Simulation summary

transition state of the gas-phase reaction Si(CH3)2(N(CH3)2)2 + Si(OCH3)(OSiH3)3 → Si(CH3)2(N(CH3)2)(OSi(OSiH3)3) + N(CH3)3, singlet path; second reactant: a molecular model of a methoxy group; surface modeled: silica / ωB97X-D3(BJ) / length of the forming C–N bond: 2.06 Å / BO_Mayer(C–N) of the forming bond: 0.44
MoF₆* + H* -> MoF₅* + HF* step on the Si-terminated Mo₃Si(110) slab / rev-vdW-DF2 (remark: this method missed its lab check) / activation barrier from reactants adsorbed at infinite separation: 1.49 eV
gaseous SnH3(SiMe3), name: trihydrido(trimethylsilyl)tin / ωB97M-V//ωB97X-D3(BJ) / Sn 5p character of the orbital vacated on vertical ionization: 35 % / Si 3p character of the orbital vacated on vertical ionization: 27 % / H 1s character of the orbital vacated on vertical ionization: 18 % / C 2p character of the orbital vacated on vertical ionization: 12 % / √⟨r²⟩ of the orbital emptied upon vertical ionization: 2.1 Å
two-atom system of uncharged Se and Sn in free space, lowest electronic state found, positive when Sn carries the partial positive charge / scalar-relativistic r²SCAN / μ at 2.2 Å separation: 2.27 D
amorphous SiO₂ with 4.1 Si-CH₃ groups/nm², C atom (in a molecule with no bond to the surface; bonded to H and 2 N; C-N 1.32 to 1.34 Å) of intact adsorbed 1,2,4-triazole, areal coverage of 0.69 per square nanometer / r²SCAN ΔSCF on r²SCAN+rVV10 geometries (remark: its lab check passed, but had no case like this; one small patch, and a learned potential made the glass) / C 1s binding energy (referenced to the vacuum level of the adsorbate-free surface, calibrated to one measured line): 291.04 eV
amorphous indium gallium oxide with an atomic In:Ga ratio of 1:5, O atom (bonded to 3 Ga at 1.88 to 1.91 Å), pristine structure from quench run 1 / HSE06 on r²SCAN geometries (remark: such values missed their lab check; a learned potential made the glass) / ¹⁷O NMR quadrupolar coupling parameter C_Q: 6.22 MHz
SiC [P6₃mc], inversion domain boundary of the type IDB* on (10-10), periodic images 30 Å apart / DFT-r2SCAN (remark: not checked against measurements; a shift away from the gap comes only from the repetition) / computed BGN: -0.006 eV / VBM shift relative to the perfect crystal: 0.016 eV / conduction-band-edge shift with respect to the defect-free crystal, ΔE_CBM: 0.021 eV
H_i in amorphous InGaZnO₄, 11-site average, hydroxyl O surrounded by 1 In and 2 Zn / DFT-HSE06 (remark: a learned potential made the glass; not checked against measurements) / lowest single-hop barrier, charge +1, proton hopping to another O: 0.77 eV
HfO₂ in space group Pca2₁ (No. 29), (001) orientation, -1% biaxial strain, uniform P reversal, polar ↔ spacer layer exchange / DFT-PBEsol (remark: the same calculation in r2SCAN+rVV10 missed its lab check; real films switch at far lower fields) / forward-switching intrinsic Ec, from the steepest gradient of the energy–polarization path: 19.7 MV/cm / backward intrinsic coercive field (maximum-slope estimate from the switching path): 19.5 MV/cm
interstitial hydrogen in amorphous indium zinc oxide (In:Zn = 1:2), site-averaged value / HISS (remark: a learned potential made the glass; not checked against measurements) / lowest single-hop barrier, charge +1, proton hopping to another O: 0.87 eV
clean TiN(100) surface, reaction [C4H9S]* + ZrCl4 → Cl* + [C4H9S]ZrCl3 at a full inhibitor layer of butanethiol (bound by BuSH → C4H9S* + ½ H2; 5.6 per nm²), 1.78 nm² slab cell, gas phase at 10 Pa / transition-state theory on optB88-vdW//r²SCAN+rVV10 (remark: not checked against measurements; from a constrained structure, not a true saddle; the reference layer relaxed to a lower form; the top may be a constrained point on the way into the layer; with estimated vibrations) / Arrhenius activation energy of the surface reaction starting from the adsorbed state at 250 °C: 2.86 eV / log10[k(250 °C)/s⁻¹] for the adsorbed precursor state reacting: -15.4 / log10 of the reactive sticking coefficient at 250 °C: -28.5
an extra Zn atom in amorphous TiO2, charge +2, mean over cells / DD-PBE0 on r²SCAN geometries (remark: not checked against measurements; a learned potential made the glass) / barrier for 10 Å migration out of its deepest site: 2.03 eV
borophosphosilicate glass (Si₂₈B₆P₄O₇₅, B:P:Si = 3:2:14), reaction Si-O + H2O → Si-OH + H-O of one molecule with one Si-O bond, saddle-point geometry for one typical bond, originally r(Si–O) = 1.61 Å, θ(Si–O–Si) = 144°, CN(attacked Si) = 4 O, CN(leaving O) = 2 Si / r²SCAN+rVV10 (remark: the glass is a bond-switching model) / Bader charge on Si at the site of attack: 3.26 e / Bader charge on the leaving O atom: -1.53 e / partial charge (Bader) on the molecule's O: -1.39 e / Bader charge of the transferred hydrogen: 0.64 e
the aqueous cleavage of the Ge-Te bond of GeH2(OH)-TeGeH3 (a cluster model of GeTe) by water, 3 further explicit waters, in pure water, direct path with no adduct / ωB97M-V/SMD//B3LYP-D4 (remark: this method missed its lab check; the change with temperature is unreliable) / activation free energy at 80 °C (largest rise from the reactants or any earlier minimum): 77.2 kJ/mol / log10 of the Eyring rate constant per bond (s⁻¹) in pure water at 80 °C: 1.4 / activation free energy at 160 °C (largest rise from the reactants or any earlier minimum): 91.3 kJ/mol / log10 of the Eyring rate constant per bond (s⁻¹) in pure water at 160 °C: 1.9
amorphous In-Ga-Zn oxide (In:Ga:Zn = 2:1:1), O atom (bonded to 2 In and 2 Zn at 1.98 to 2.31 Å), defect-free, quenched sample 4 / HSE06 on r²SCAN geometries (remark: such values missed their lab check; a learned potential made the glass; the sign means little, as η is near 1) / ¹⁷O NMR quadrupolar coupling parameter C_Q: -1.50 MHz
gaseous Hf(OEt)3⁻, singlet, anion of: triethoxohafnium / ωB97X-D3(BJ) / Hirshfeld atomic charge of Hf: 0.12 e / Hirshfeld charge on each ethoxo ligand: -0.37 e
excess Ga atom in non-crystalline Si₄O₅N₂, in charge state +3, EF = (E_VBM + E_CBM)/2, averaged over the most favourable site per cell / r²SCAN+rVV10 on r²SCAN geometries (remark: not checked against measurements; a learned potential made the glass) / solution energy referenced to bulk Ga: 5.26 eV / incorporation energy relative to an isolated Ga atom: 2.23 eV
amorphous indium zinc oxide with an atomic In:Zn ratio of 1:1, Zn atom (bonded to 4 O; 3.79 Å from the defect) at interstitial H (charge -1; as H on metal; nearest metals Zn at 1.7 Å, In at 1.9 Å, Zn at 2.5 Å, Zn at 3.2 Å and In at 3.3 Å) / DFT-r2SCAN (remark: not checked against measurements; a learned potential made the glass; usually not the lowest form at this charge; without the cell's charged background, about 0.2 eV higher per unit of positive charge; with the core hole its sign may differ) / initial-state Zn 1s core-level binding energy shift relative to the Zn average in the defect-free film: 0.10 eV / defect-induced initial-state shift in the Zn 1s binding energy of the same atom: 0.01 eV
amorphous In-Ga-Zn oxide (In:Ga:Zn = 3:1:1), O atom (neighbours In at 2.03 Å (which has 6 O), In at 2.06 Å (6 O), In at 2.09 Å (6 O)), defect-free, quenched sample 2, 1 eV broadening, energy scale calibrated to ZnO's measured peak / r²SCAN with a full core hole (remark: not checked against measurements; a learned potential made the glass) / σ_peak (O K-edge absorption, 1st of 2 peaks): 0.72 Mb / X-ray absorption cross-section σ at the 2nd of 2 O K-edge peaks: 1.08 Mb
thermal ALD of TaSi2 on Si-terminated TaSi2(10-12) from Ta(N(CH3)2)5, then SiH4, doses: 10 Pa for 2 s then 100 Pa for 10 s, with 5 s purges / a mean-field microkinetic model on optB88-vdW//rev-vdW-DF2 (worse than guessing on published processes) (remark: this model missed its lab check; the model has no sink for the precursor's carbon, so any that stays limits growth; saturation is unsure, as dense layers rebuild the surface; no growth of TaSi2, with solid SiC favoured; that may be false, as this functional puts deposition too far uphill; not yet steady) / net growth per cycle of silicon at a deposition temperature of 400 °C: 0.0078 atoms/nm² / net growth per cycle of tantalum at a deposition temperature of 400 °C: 0.00 atoms/nm²
Σ55 (756)[11-2] symmetric tilt grain boundary in fcc Ir / DFT-PBEsol (remark: the same calculation in r2SCAN missed its lab check) / γGB: 1.658 J/m^2
rock salt AlN with In on 16.7% of the cation sites, stress-free, one quasi-random Al40In8N48 cell / DFT-PBEsol (remark: not checked against measurements) / unit-cell dimension a: 4.171 Å
bare Co(0001), surface Co atom (bonded to 9 Co, and to O of the adsorbate; 0.2 Å above the adsorbate-free surface's top heavy atom; one of 6 alike) beside reacted MeSO3H (split into CH3O2S (on Co) and OH (on Co)), coverage 1.19 per nm² / RPBE ΔSCF on r²SCAN+rVV10 geometries (remark: its lab check passed, but had no case like this; its calibration, in a metal, may not carry over; other products may be lower; about the mean of a spin-split line) / cobalt 2p3/2 electron binding energy below the Fermi level after calibration against a single experimental peak: 778.10 eV
Ruddlesden-Popper phase Sr₂TiO₄, (001) film clamped to the lattice of SrRuO3, space group I4/mmm, the ideal Ruddlesden-Popper cell's axes a ≤ b / DFT (LDA) (remark: the same calculation in PBEsol on the r2SCAN+rVV10 structure missed its lab check) / ε∞,aa: 5.12 / ε∞ (E ∥ b): 5.12 / high-frequency relative permittivity parallel to the c axis: 4.86
PdSi [Pnma], native Pd interstitial, in an interstitial hole (non-split), lowest formation energy among the sites found / r²SCAN + dilute-defect thermodynamics (remark: not checked against measurements) / effective formation energy at 300 °C in the stoichiometric crystal: 2.09 eV / Arrhenius formation energy at 300 °C in Pd-rich material (0.2 at.% excess Pd): 1.28 eV / Arrhenius formation energy at 300 °C in Si-rich material (0.2 at.% excess Si): 2.83 eV
SiF₃I(ads) → SiF₃(ads) + I(ads) on hexagonal MoSi₂(101̄1) (Si termination) / harmonic transition-state theory on optB88-vdW//rev-vdW-DF2 (remark: the same calculation in rev-vdW-DF2 missed its lab check on barriers; the surface itself rearranges) / 300 °C reverse rate constant per site at unit coverages, log10(k/s⁻¹): -0.9
C DB (three Si back bonds) with the DB atom replaced by B near the interface of SiO₂ on the (0001) and (000-1) faces of 4H-SiC, 0.9 Å from the SiO₂/4H-SiC(0001̄) C-face interface (interface 2), on the 4H-SiC side / DFT-r2SCAN (remark: one site in one model; not checked against measurements) / passivation reaction energy (negative if exothermic) exchanging atoms with α-rhombohedral B and graphite (Fermi level at mid-gap of 4H-SiC): 0.99 eV
electron-impact polar dissociation of Se(CF₃) gas to Se⁻ + CF₃⁺ / B2GP-PLYP-D3(BJ)//ωB97X-D3(BJ) (remark: not checked against measurements) / thermochemical threshold at 0 K: 9.66 eV
amorphous In-Zn oxide (In:Zn = 1:3), H atom (neighbours Zn at 1.68 Å (which has 4 O), Zn at 1.73 Å (4 O); nearest O at 2.52 and 2.57 Å) at interstitial H (charge -1; as H on metal; nearest metals Zn at 1.7 Å, Zn at 1.7 Å, Zn at 2.6 Å, In at 3.0 Å and Zn at 3.1 Å) / LAK on r²SCAN geometries (remark: such values missed their lab check, which had only other elements; a learned potential made the glass; usually not the lowest form at this charge; includes a lasting rearrangement of the glass) / C_Q(²H): 0.076 MHz / electric field gradient asymmetry parameter: 0.09
an O vacancy near the interface of monoclinic HfO2(001) on amorphous SiO2, 0.6 Å into the amorphous SiO2 from interface 2, at a site bonded to 1 Hf + 1 Si / DFT-HSE06 (remark: one site in one model; not converged with the cell's size; this method missed its lab check) / effective electron correlation energy, U_eff, of the defect in charge state +1: -0.95 eV
NH₂/NH-terminated amorphous Si₃N₄ (4.3 NH₂/nm², 4.3 NH/nm²), reaction N-H* + HfCp2Cl2 → N-Hf(C5H5)Cl2* + CpH (HfCp2Cl2 = dichlorobis(cyclopentadienyl)hafnium), 1.16 nm² slab cell, gas phase at 10 Pa / transition-state theory on ωB97M-V//r²SCAN+rVV10 (remark: r2SCAN+rVV10 missed its lab check on sticking probabilities; a higher saddle may lie on the way; its edge-sharing tetrahedra may be unusually reactive; one patch of a glass that a learned potential made; the adsorbed and transition states count from slightly different forms of the surface; the slab has a lower form; with estimated vibrations) / log10[k(250 °C)/s⁻¹] for the adsorbed precursor state reacting: -7.5
reaction P2* → 2 P* on Al-terminated γ-TiAl(110) / harmonic transition-state theory on RPBE//rev-vdW-DF2 / log₁₀ of the forward rate constant kf (s⁻¹) at 200 °C: 7.8 / log₁₀ of the forward rate constant kf (s⁻¹) at 300 °C: 8.8 / log₁₀ of the forward rate constant kf (s⁻¹) at 400 °C: 9.4 / 300 °C reverse rate constant per site at unit coverages, log10(k/s⁻¹): 9.6